Simulation summary

compound & symmetry & method & formation energy [eV/atom] \\
\hline
Pt$_{6}$InGa$_{5}$ & #191 & DFT-r2SCAN & -0.6 \\
BiCuF$_{8}$ & #12 & HSE06+D3 & -1.5 \\
Mg$_{6}$TaSb$_{2}$N$_{9}$ & #12 & DFT-r2SCAN & -0.8 \\
Ca$_{2}$As$_{2}$O$_{7}$ & #2 & DFT-r2SCAN & -2.3 \\
Hf$_{2}$TiO$_{6}$ & #14 & DFT-r2SCAN & -3.6 \\
Ti$_{4}$GaGe$_{3}$Sb$_{3}$Te & #115 & DFT-PBEsol & -0.5 \\
Bi$_{6}$Cu$_{2}$ThO$_{8}$I$_{2}$Cl$_{6}$ & #139 & HSE06+D3 & -1.5 \\
K4YBi3S8 & R-3m & r2SCAN+rVV10 & -1.2 \\
Ba$_{7}$BiCu$_{4}$Ir$_{4}$O$_{24}$ & #1 & r2SCAN+U & -1.8 \\
GdFe$_{15}$InSi$_{15}$O$_{48}$ & #1 & r2SCAN+U & -2.5 \\
GdZr7O15F & P1 & DFT-r2SCAN & -3.8 \\
Ca3LaFe8As8 & P4/mmm & DFT-r2SCAN & -0.6 \\
Nb2S3 & P-31m & DFT-PBEsol & -1.2 \\
CsPt$_{5}$PbTe$_{2}$ & #65 & DFT-r2SCAN & -0.4 \\
Ga$_{5}$As$_{3}$Te$_{3}$ & #157 & DFT-r2SCAN & -0.4 \\
HgCo$_{12}$Si$_{16}$O$_{41}$Cl$_{8}$ & #8 & r2SCAN+U+rVV10 & -2.3 \\